Task: estimate the PET-MAD-S 1.6+D3(BJ) (machine-learned potential) result for a two-dimensional (2D) nanosheet of InGa₅S₆ (remark: doubtful: the cell and its end members may not have kept one structure).
Answer: E_mix (reference: InS and GaS sheets of the same type) 11.12 meV per atom